{"compound": "orthorhombic Cd3Se2Te", "space_group": "Imm2", "system": "Se-site Bi, substitution level 1/10", "method": "r2SCAN+rVV10", "computed maximum bandgap in the neighbourhood of the Fermi energy [eV]": 0.509, "computed electronic gap between occupied and empty levels [eV]": 0.000}
{"compound": "Rh2CoSe6", "space_group": "C2/m", "system": "(110) surface, 3.6 Å film", "method": "PBEsol", "computed bandgap energy [eV]": 0.00}
{"compound": "tetragonal Zr3GeO8", "space_group": "I-42m", "system": "Zr-site Na (8-fold site), substitution level 1/6", "method": "PBEsol+SOC", "net spin magnetic moment per cell [μ_B]": 2.999, "max. atomic spin moment ms [μ_B]": 0.466, "largest magnitude of the atomic orbital moment μL [μ_B]": 0.003}
{"compound": "tetragonal Ca8Y", "space_group": "I4/mmm", "system": "neutral missing Ca atom (next to 10 Ca and 2 Y), 27-atom cell, Ca-rich growth conditions", "method": "HSE06", "remark": "doubtful: it includes the strain energy of another functional's geometry", "energy of formation [eV]": 1.37}
{"compound": "rhombohedral Au", "space_group": "R-3m", "system": "(0001) surface, film 4.8 angstroms in thickness", "method": "PET-MAD-S 1.6 (machine-learned potential)", "specific surface energy [J m-2]": 0.76, "experiment": "Au (Fm-3m): mean surface energy 1.35 J/m² (solid-vapor)"}
{"compound": "orthorhombic ZnO", "space_group": "Pnma", "system": "(1 0 0) surface, film 14.2 angstroms in thickness", "method": "r2SCAN-L", "computed bandgap energy [eV]": 1.11, "experiment": "bulk ZnO (P63mc): band gap 3.2 eV (bulk)"}
{"compound": "orthorhombic BaSr2RhO5", "space_group": "Immm", "system": "(1 0 0) surface, film 5.7 angstroms in thickness", "method": "HSEsol", "magnetic moment per atom [μB/atom]": 0.19}
{"compound": "rhombohedral HgZnO2", "space_group": "R-3m", "system": "(10-10) surface, film 3.7 angstroms in thickness", "method": "r²SCAN", "work function [eV]": 5.23}
{"compound": "tetragonal HfCoGe2", "space_group": "P4/nmm", "method": "PET-OMat-S (machine-learned potential)", "bulk modulus B0 [GPa]": 131}
{"compound": "Y8GaSe4S3", "space_group": "R-3m", "system": "I substituting for Se (site 2 of 2), 1 in 8", "method": "r²SCAN", "lattice constant a [angstrom]": 8.044, "unit cell dimension c [angstrom]": 20.18, "average bond length at the dopant site (6 nearest neighbors) [angstrom]": 3.137, "change in average atomic volume [%]": 1.554}
{"compound": "tetragonal Ga2S3", "space_group": "I41md", "system": "Ga-site Al, substitution level 1/16", "method": "PBEsol", "substitutional energy [eV]": -0.90}
{"compound": "monoclinic Ga2AlInP3As", "space_group": "Cm", "method": "HSE06", "bulk modulus B0 [GPa]": 79}
{"compound": "monoclinic CaMg2Zn9", "space_group": "C2/m", "system": "(1 0 0) surface, film 4.2 angstroms in thickness", "method": "HSE06", "computed bandgap energy [eV]": 0.00}
{"compound": "tetragonal ZrV4Ru5", "space_group": "P4/mmm", "method": "OFR2", "remark": "doubtful: it includes the strain energy of another functional's geometry", "formation energy from the elements [eV/atom]": -0.32}
{"compound": "trigonal Sn5S8Se2", "space_group": "P-3m1", "system": "S-site As (site 3 of 4), substitution level 1/24", "method": "LDA", "remark": "doubtful: it includes the strain energy of another functional's geometry", "substitutional energy [eV]": 2.02}
{"compound": "Hf2CuGe", "system": "(010) film, about 8 Å thick (on the ordered crystal's own axes)", "method": "mBEEF", "work function [eV]": 3.74}
{"compound": "Ca2Ni2Ge", "system": "film, in (100) orientation,, approximately 9 Å thick, indexed in the ordered unit cell, with Li on the outermost Ca sites", "method": "HSE06", "DOS within ~0.2 eV of EF [states/eV per atom]": 0.419}
{"compound": "rhombohedral CaZrO3", "space_group": "R3c", "method": "MS1", "remark": "doubtful: it includes the strain energy of another functional's geometry", "formation energy from the elements [eV/atom]": -3.45, "experiment": "CaZrO3 (Pnma): formation enthalpy -1766.9 kJ/mol, or -3.6625 eV/atom (298 K)"}
{"compound": "BaPtSn3", "space_group": "I4mm", "system": "Sb substituting for Sn (8-fold site), 1 in 15", "method": "PBEsol", "substitutional energy [eV]": 0.09}
{"compound": "tetragonal Y2Ni4GeSb3", "space_group": "P-4m2", "system": "Sb-site Sn (4-fold site), substitution level 1/12", "method": "PBEsol", "DOS within ~0.4 eV of EF [states/eV per atom]": 0.479}
{"compound": "tetragonal ZrTiPd", "space_group": "I4mm", "system": "(1 0 0) surface, film 7.9 angstroms in thickness", "method": "PBEsol", "DOS within ~0.2 eV of EF [states/eV per atom]": 1.087}
{"compound": "rhombohedral AgInSe2", "space_group": "R-3m", "system": "In-site Cu, substitution level 1/7", "method": "PBEsol", "DOS within ~0.4 eV of EF [states/eV per atom]": 0.401}
{"compound": "chalcopyrite CdSnAs2", "system": "Cd-site Al, substitution level 1/8", "method": "SG4", "computed electronic gap between occupied and empty levels [eV]": 0.000}
{"compound": "hexagonal VMoN2", "space_group": "P-6m2", "system": "(11-20) surface, film 8.4 angstroms in thickness", "method": "HSE12s", "remark": "doubtful: it includes the strain energy of another functional's geometry", "specific surface energy [J m-2]": 2.74}